When the reaction N-SiH2(NHtBu)* + NH2 → N-SiH(NHtBu)* + NH3 (hydrogen abstraction by a radical; following N-H* + SiH2(NHtBu)2 → N-SiH2(NHtBu)* + tBuNH2; the grafted Si is bonded to one NH of the surface) on β-Si3N4(0001) terminated with 6.0 NH2 and 6.0 NH groups per nm² (1.50 nm² cell) is calculated with HSE06-D3(BJ)//r2SCAN+rVV10 with a CCSD(T) cluster correction (remark: not checked against measurements), the overall reaction energy ΔE (isolated reactants → isolated products) is -0.71 eV, the pre-desorption reaction energy E_rxn (vs. separated reactants) is -0.98 eV and the energy change on desorption of the product molecule (adsorbed → gas) is 0.27 eV. We ran HSE06 on an Ag dopant on a Hf site in baddeleyite-type HfO2 (charge -2, spin 1/2, about C1 symmetry, nucleus: O with 3 Hf at 2.08 to 2.20 Å and 1 Ag at 2.13 Å, 2.13 Å from the atom with the most spin) and found that its ¹⁷O principal hyperfine coupling constant (smallest in magnitude) is -25.3 MHz, its oxygen-17 hyperfine interaction tensor eigenvalue with the middle absolute value is -25.4 MHz, its oxygen-17 hyperfine interaction tensor eigenvalue farthest from zero is -63.6 MHz and its core-polarisation term of the isotropic ¹⁷O HFCC is 10.1 MHz. We ran r2SCAN on HSE06 geometries on the vacancy-Mn pair (Vac_Ga–Mn_Ga) in wurtzite GaN in No. 186 (charge 0, spin 5/2, about Cs symmetry, nucleus: N with 3 Ga at 1.92 to 1.93 Å, 3.86 Å from the atom with the most spin, mean of 2 alike) (remark: may be spin-contaminated) and found that its CQ(¹⁴N) is 3.65 MHz and its atomic spin population (Voronoi partitioning) is 0.779 electrons. When AlH3_ads + CuI_ads → AlH3I_ads + Cu_ads on mixed Al/Cu-terminated θ-CuAl2(101) is calculated with harmonic transition-state theory on r2SCAN+rVV10//rev-vdW-DF2 (remark: the same calculation in rev-vdW-DF2 missed its lab check on barriers; further bonds break past the saddle), the log10 k_fwd (s⁻¹ per site, unit coverages) at 200 °C is 10.0, the log10 k_fwd (s⁻¹ per site, unit coverages) at 300 °C is 10.4, the log10 k_fwd (s⁻¹ per site, unit coverages) at 400 °C is 10.7 and the log10 of the reverse rate coefficient in s⁻¹ per surface site at 300 °C, for unit coverages of the reacting species is 11.9. We ran RPBE ΔSCF on r2SCAN+rVV10 geometries on a Cl atom (bonded to Si) of intact adsorbed SiMeCl3 on bare Ru(0001) (coverage 0.99 per nm²) (remark: not checked against measurements; at best metastable, as a reacted form is lower; the hole is probably overscreened in this small cell; a charge-transfer final state, so the main line may lie higher) and found that its core-level Cl 2p3/2 binding-energy shift (relative to Cl bonded to Si in gaseous SiMeCl3, after adding the adsorbate-free surface's work function) is -0.72 eV. When Au on Si's site next to interstitial Na in diamond cubic Si in Fd-3m (charge -1, spin 1/2, about C1 symmetry, nucleus: Si with 4 Si at 2.35 to 2.36 Å, 3.83 Å from the atom with the most spin) is calculated with r2SCAN on HSE06 geometries (remark: the isotropic part lacks core polarization), the Fermi-contact hyperfine coupling a for silicon-29 is -25.1 MHz and the b(²⁹Si) (A∥ = a + 2b) is -3.66 MHz. When Mo diffusion by exchange with a vacancy in Al2Pt in No. 225 (on Al's site, paired with a vacancy of Al) is calculated with r2SCAN, the Bader charge of Mo in the lowest-energy configuration is -0.63 e, the μ(Mo) in the lowest-energy state is 0 μ_B, the ground-state relaxation volume is -5.7 Å^3, the d_min(Mo-Al) in the lowest-energy configuration is 2.61 angstrom and the d_min(Mo-Pt) in the lowest-energy configuration is 2.87 angstrom. When an O atom (bonded to 1 In and 2 Zn; 3.97 Å from the defect) at interstitial H (charge +1; as a hydroxyl; nearest metals In at 2.4 Å, Zn at 2.5 Å, In at 2.6 Å, In at 2.7 Å and In at 3.0 Å) in amorphous indium gallium zinc oxide with an atomic ratio of In:Ga:Zn = 5:1:6 is calculated with r2SCAN (remark: not checked against measurements; a learned potential made the glass; without the cell's charged background, about 0.2 eV higher per unit of positive charge; with the core hole its sign may differ), the initial-state O 1s core-level binding energy shift relative to the O average in the defect-free film is -0.05 eV and the O 1s BE shift (initial state only, same atom, defective minus pristine) is 0.09 eV. We ran HSE06 on r2SCAN geometries on an O atom (bonded to 3 Ga; 3.00 Å from the defect) at interstitial H (charge -1; as H on metal; nearest metals Ga at 1.5 Å, Ga at 1.9 Å, Ga at 2.8 Å, In at 3.0 Å and Ga at 3.1 Å) in amorphous In-Ga oxide (In:Ga = 1:2) (remark: such values missed their lab check; a learned potential made the glass; usually not the lowest form at this charge) and found that its nuclear quadrupole coupling constant C_Q of ¹⁷O is 4.14 MHz. We ran r2SCAN+rVV10//rev-vdW-DF2 on the reaction Ir(CH2CHCH2)3* → Ir(CH2CHCH2)2* + CH2CHCH2* on Ir(211) precovered with 2.2 CH2CHCH2 per nm² (1.82 nm² cell) (remark: the same calculation in rev-vdW-DF2 missed its lab check on clean surfaces' barriers) and found that its activation energy from the adsorbed reactant is 0.56 eV, its transition-state energy relative to the gas-phase reactant is -2.78 eV and its ΔETS relative to the clean surface (gas-phase reference for both) is 3.31 eV. When H⁺ release from aqueous [Fe(C2H3O2)(H2O)5]⁺ to form dissolved [Fe(C2H3O2)(OH)(H2O)4] (ligand, in any protonation state: acetate) is calculated with ωB97M-V/SMD//B3LYP-D4 with no outer waters and a literature proton hydration energy (remark: this method missed its lab check; the method's mean absolute error on like measurements is 4.1 log units), the acid dissociation exponent at 25 °C is 8.8 and the ΔrG° at 25 °C is 50.0 kJ/mol. We ran PBE0-D3(BJ)//ωB97X-D3(BJ) on the silylation channel of the gas-phase GaF3 + Si2Cl6 reaction leading to Ga(SiCl3)F2 + SiCl3F (remark: not checked against measurements) and found that its ΔH of reaction at 298 K is -88.9 kJ/mol. We ran PBEsol (partly with r2SCAN force constants) + T-matrix and Boltzmann transport on Zr on Al's site in wurtzite AlN in P63mc (charge -1, 2 unpaired electrons, no free-carrier scattering, 1e20 defects/cm³, 300 K, relaxation-time approximation) (remark: the same calculation in r2SCAN missed its lab check on dopants that give free carriers; the defect's scattering is probably a little low; leaves out scattering by the defect's spin or reorientation; from a small supercell, whose images affect the defect strongly) and found that its frequency below which phonons carry 50% of the heat is 3.2 THz and its phonon mean-free-path threshold below which 50% of heat conduction occurs is 98 nm. We ran DD-PBE0 on r2SCAN geometries on an extra Rh atom in phosphosilicate glass with one P to eight Si (charge +2, Fermi level at mid-gap, mean over cells' lowest sites) (remark: not checked against measurements; the glass is a bond-switching model) and found that its solution energy (atomic Rh reference) is -0.70 eV. We ran r2SCAN on HSE06 geometries on the P-N pair (P_Si–N_O) in O4SiZr in No. 141 (charge -1, spin 1/2, about C1 symmetry, nucleus: O with 1 Si at 1.61 Å and 2 Zr at 2.19 to 2.22 Å, 2.22 Å from the atom with the most spin) (remark: this charge is never the stable one; in a test radical the isotropic part was over 25% off the all-electron value) and found that its Fermi contact hyperfine coupling a_iso of ¹⁷O is 2.06 MHz and its ¹⁷O anisotropic HFCC A_aniso (A∥ = A_iso + 2A_aniso) is -1.00 MHz. When the polar Pca2₁ phase of HfO2 with 6.25 cat.% Lu and compensating vacancies on 1.56% of O sites ((111) film at -2% biaxial strain, one quasi-random Hf30Lu2O63 cell) is calculated with r2SCAN (remark: not checked against measurements), the calculated bandgap energy (counting any defect levels) is 3.8 eV.